r2SCAN+U shifted to the HSE06 gap predicts that dicobalt trioxide in R-3, no. 148 has an optical absorption edge at 1 μm⁻¹ (direct transitions only) of 3.33 eV, a calculated absorption onset relative to the band gap of 0.25 eV, an optical absorption edge at 10 μm⁻¹ (direct transitions only) of 3.46 eV, an α_direct at λ = 589 nm of 0.00 per μm and a theoretical maximum power conversion efficiency of a 0.5 μm thick solar cell from direct absorption of 1.9 %. r2SCAN+U+rVV10 shifted to the HSE06 gap gives NiMn2Cl6 in C2/m, no. 12 an optical absorption edge at 1 μm⁻¹ (direct transitions only) of 3.88 eV, a calculated absorption onset relative to the band gap of 0.14 eV, an optical absorption edge at 10 μm⁻¹ (direct transitions only) of 5.16 eV, an α_direct at λ = 589 nm of 0.00 per μm and a theoretical maximum power conversion efficiency of a 0.5 μm thick solar cell from direct absorption of 0.1 %. r2SCAN shifted to the HSE06 gap predicts that barium magnesium tetrafluoride in Cmc21, no. 36 has an optical absorption edge at 1 μm⁻¹ (direct transitions only) of 9.36 eV, a calculated absorption onset relative to the band gap of 0.04 eV, an optical absorption edge at 10 μm⁻¹ (direct transitions only) of 10.06 eV, an α_direct at λ = 589 nm of 0.00 per μm and a theoretical maximum power conversion efficiency of a 0.5 μm thick solar cell from direct absorption of 0.0 %. r2SCAN shifted to the HSE06 gap predicts that CuMg(SO4)2 in P21/c, no. 14 has an optical absorption edge at 1 μm⁻¹ (direct transitions only) of 4.08 eV, a calculated absorption onset relative to the band gap of 0.05 eV, an optical absorption edge at 10 μm⁻¹ (direct transitions only) of 4.21 eV, an α_direct at λ = 589 nm of 0.00 per μm and a theoretical maximum power conversion efficiency of a 0.5 μm thick solar cell from direct absorption of 0.0 %.